First-principles data

| formula | system | functional | remark | surface excess energy per unit area, averaged over both sides and referenced to the equally strained crystal [J/m²] | E − E$_{bulk}$(monoclinic P21/c, unstrained) [meV per cation] | absolute vacuum-level difference between the two surfaces [eV] |
|---|---|---|---|---|---|---|
| a free-standing (100) film of 8 cation layers cut from tetragonal (P42/nmc) HfO2 | indexed on a 3.6 × 3.6 × 5.2 Å cell, at +1.5% biaxial strain, bare | LDA on r²SCAN+rVV10 geometries | not checked against measurements; the film left that phase as it relaxed, and what it became depends on the search | 1.479 | 585.1 | 0.00 |